Calculated properties

ordered Cd0.25Hg0.75Te in R3m, (11-20) slab, 4.6-Å-thick slab; DFT (PBEsol); surface energy γ 0.16 J/m²
WMo2CrN4 in P-6m2, carbon at the nitrogen position (next to 3 Mo and 3 W), 1 of 16 replaced; r2SCAN meta-GGA; energy of substitution 0.41 eV
CdZnSSe in Pmn21, (100) surface, 14.2 Å film; HSE06 hybrid DFT; average nearest-neighbour interatomic distance 2.397 angstrom; film thickness (nucleus to nucleus) 12.60 angstrom; shortest nearest-neighbor distance 2.254 angstrom
Pt4Ni4Ga in I4/mmm; DFT (PBEsol); elastic stiffness c13 199.3 GPa; elastic stiffness c33 320.8 GPa; elastic stiffness c44 128.1 GPa; maximum atom-resolved spin moment 0.359 Bohr magnetons; ν (Hill average) 0.332; longitudinal wave speed cL in a polycrystal 4.831 km s⁻¹
La2AgIn3 in P3m1, (11-20) surface, 9.8 Å film; r2SCAN meta-GGA; average nearest-neighbour interatomic distance 3.009 angstrom; film thickness (nucleus to nucleus) 7.811 angstrom; shortest nearest-neighbor distance 2.832 angstrom
Ge3S2I2 in C2/m, two-dimensional crystal, 1L; DFT-LDA; EA 4.36 eV
Ba2AuP in R-3m, neutral barium self-interstitial, cell size N_atoms = 28; DD-RSH-CAM; theoretical largest energy gap near the Fermi level 0.688 eV
Cu3AsS4 in P-43m, tin at the arsenic position, 1 of 4 replaced; PET-MAD-S 1.6 (machine-learned potential); energy of substitution -1.34 eV
HgZn2SeTe2 in I-4m2, neutral zinc monovacancy, cell size N_atoms = 30; DFT (PBEsol); average nearest-neighbor outward relaxation at the defect site -0.165 angstrom; maximum host-atom displacement 0.335 angstrom
MoPAs in C2/m, (110) slab, 5.9-Å-thick slab; HSE06 hybrid DFT (remark: doubtful: it includes the strain energy of another functional's geometry); surface energy γ 1.47 J/m²
VW3Cr4 in P4/mmm, (110) slab, 4.2-Å-thick slab; r2SCAN+rVV10; theoretical VBM–CBM gap 0.00 eV
V7W2Mo2 in C2/m, (001) slab, 11.4-Å-thick slab; HSE06 hybrid DFT; theoretical VBM–CBM gap 0.00 eV
Pb5Cd2Se2Te5 in Cm, phosphorus at the tellurium position (site 2 of 5), 1 of 15 replaced; HSE06 hybrid DFT (remark: doubtful: it includes the strain energy of another functional's geometry); energy of substitution 1.67 eV
Rb2MnCu2Te4, (110) film, about 8 Å thick (on the ordered crystal's own axes); DFT-LDA (remark: doubtful); DOS within ~0.2 eV of EF 0.308 states/eV per atom; spin polarization near EF 55.01 %
KAg2SbSe4 in I-42m, (100) surface, 14.0 Å film; HSE06 hybrid DFT; EA 4.01 eV
TaPt8 in I4/mmm, (110) surface, 17.7 Å film; DFT (PBEsol); DOS within ~0.2 eV of EF 0.947 states/eV per atom
W2Co3Pt4 in C2/m; vdW-DF2; net magnetic moment μ 0.26 μ_B/atom
Ba6PdAg5 in C2/m; r2SCAN meta-GGA; DOS within ~0.4 eV of EF 0.770 states/eV per atom
Zr6Si2O15F in P1, two dopants in close proximity; DFT (PBEsol) (remark: doubtful: the moment doesn't fit the electron count, so bands are partly filled on this k-mesh); net magnetic moment of the simulation cell (spin only) 1.778 Bohr magnetons; maximum atom-resolved spin moment 0.201 Bohr magnetons
PdNiGa in P4/nmm, zinc at the palladium position, 1 of 8 replaced; r2SCAN meta-GGA; DOS within ~0.4 eV of EF 0.491 states/eV per atom
MgZn3Se3Te in R3m, (11-20) slab, 4.1-Å-thick slab; PET-MAD-S 1.6 (machine-learned potential); surface energy γ 0.33 J/m²
CaCu4Zn2 in I4/mmm; DFT (PBEsol) (remark: without LO-TO splitting); maximum zone-center phonon frequency (no LO-TO splitting) 268 cm⁻¹
Cs2SrPb2Se4 in C2/m, (100) slab, 8.3-Å-thick slab; HSE06 hybrid DFT; theoretical VBM–CBM gap 2.19 eV
Y3Ag8 in C2/m, (001) surface, 10.9 Å film; HISS; vacuum work function 3.94 eV
CsIO3 in Pmn2_1; r2SCAN meta-GGA (remark: doubtful: two programs disagree under PBEsol); ΔEf -1.13 eV/atom; vs expt.: CsIO3 (phase not stated): formation enthalpy = -525.9 kJ/mol (298 K)
1T-TaS2, two-dimensional crystal, 1L; r2SCAN+D3(BJ); ΔEf -1.15 eV/atom
ScGa2CrO6 in R3; DFT (PBEsol); volume per atom 10.2 Å3/atom
MgSc3O in Pm-3m; r2SCAN meta-GGA; lattice parameter along the a axis 4.479 angstrom
HfAlC2 in P4/mmm, neutral hafnium monovacancy, cell size N_atoms = 32; r2SCAN meta-GGA; average nearest-neighbor outward relaxation at the defect site 0.087 angstrom; maximum host-atom displacement 0.096 angstrom
InAl5 in P4/mmm; mTASK (remark: doubtful); DOS within ~0.4 eV of EF 0.329 states/eV per atom
SrAgAlGa5 in P4mm; r2SCAN+SOC; ΔEf -0.26 eV/atom
Ba2Mg6Ge3 in P31m, neutral Mg vacancy (10-fold site), 33-atom cell; DFT (PBEsol); DOS within ~0.4 eV of EF 0.409 states/eV per atom